Computed values

Q: What does r2SCAN meta-GGA give for an In atom (bonded to 6 O; 2.82 Å from the defect) at interstitial H (charge +1; as a hydroxyl; nearest metals In at 2.5 Å, In at 2.7 Å, In at 2.7 Å, In at 2.8 Å and In at 2.9 Å) in amorphous oxide of In and Ga in the atomic ratio 2:1 (remark: such values missed their lab check, which had only other elements; a learned potential made the glass)?
A: The ¹¹⁵In quadrupolar coupling constant C_Q is 202 MHz and the quadrupolar asymmetry is 0.09.

Task: estimate the r2SCAN meta-GGA result for an In atom (bonded to 5 O at 2.08 to 2.19 Å) in amorphous In-Zn oxide (In:Zn = 2:1) (defect-free, quenched sample 8) (remark: such values missed their lab check, which had only other elements; a learned potential made the glass).
Answer: ¹¹⁵In quadrupolar coupling constant C_Q -161 MHz and quadrupolar asymmetry 0.35

Task: estimate the r2SCAN meta-GGA result for an In atom (bonded to 6 O at 2.01 to 2.56 Å) in amorphous 10:1:1 indium-gallium-zinc oxide (sample 7, generated by quenching, no defect introduced) (remark: such values missed their lab check, which had only other elements; a learned potential made the glass).
Answer: ¹¹⁵In quadrupolar coupling constant C_Q -339 MHz and quadrupolar asymmetry 0.84